Task: estimate the PBEsol+D3 result for CaClI (C2/m) (at 2 GPa) (remark: without LO-TO splitting).
Answer: maximum zone-center phonon frequency (no LO-TO splitting) 262 1/cm

Q: What does HSE06 give for Ta₃W₅ (Im3̄m) (remark: without LO-TO splitting)?
A: The maximum zone-center phonon frequency (no LO-TO splitting) is 211 1/cm.